At the r²SCAN level, monoclinic Ba2GeSe4 (#11) shows a calculated minimum vertical band gap of 1.890 eV.
At the HSE06 level, orthorhombic Ba4SrCdN2Bi2 (#65) shows a calculated minimum vertical band gap of 0.373 eV.
At the PBEsol level, monoclinic PtCuO2 (#10) (on the lattice of PtAgO2) (remark: doubtful: the gap is so narrow that the bands may be crossed or inverted) shows a calculated minimum vertical band gap of 0.366 eV.
At the HSE06 level, orthorhombic Ba2HfOS3 (#71) (+1% biaxial strain in the (001) plane, other dimensions held) shows a calculated minimum vertical band gap of 2.664 eV, an E_strained − E_unstrained of 2.878 meV per atom and an average in-plane stress (tensile positive) of 2.059 GPa.
At the HSE06 level, SnSb2O6 (C2/c) (-0.8% biaxial strain in the (001) plane) shows a calculated minimum vertical band gap of 0.378 eV.
At the r²SCAN level, orthorhombic ScBiO4 (#65) (+1% biaxial strain in the (010) plane) shows a calculated minimum vertical band gap of 0.474 eV.
According to revM06, rhombohedral K4CdCl6 (#167) (+1.5% biaxial strain in the (0001) plane) has a calculated minimum vertical band gap of 7.045 eV.
At the r2SCAN0 level, CH7Ga3O (P-1) (-3.6% biaxial strain in the (010) plane) shows a calculated minimum vertical band gap of 4.689 eV.
At the HSE06 level, trigonal AgLi2AcBi2 (#164) (on the lattice of NaLi2AcBi2) shows a calculated minimum vertical band gap of 0.677 eV.
According to PBE0, triclinic Sb2S7 (#2) (-3% biaxial strain in the (001) plane) has a calculated minimum vertical band gap of 2.591 eV.
At the HSE06 level, tetragonal Ba3ZnAs2O (#123) (at 2 GPa) shows a calculated minimum vertical band gap of 1.008 eV and a median photon energy of the optical transitions of 5.042 eV.
According to PBEsol, KNaTl2Cl8 (I-4) (-1% uniaxial strain along [100]) has a calculated minimum vertical band gap of 2.113 eV.
At the OFR2 level, monoclinic C2H5N3O3 (#9) (at 4 GPa) shows a calculated minimum vertical band gap of 3.123 eV.
At the HSE06 level, trigonal Sr2CdH6 (#164) shows a calculated minimum vertical band gap of 2.459 eV.
At the optB88-vdW level, BaCu2O2 (I41/amd) shows a calculated minimum vertical band gap of 1.727 eV.
According to GW (G0W0@r2SCAN), rhombohedral Sr2TiPbO6 (#148) has a calculated minimum vertical band gap of 3.267 eV.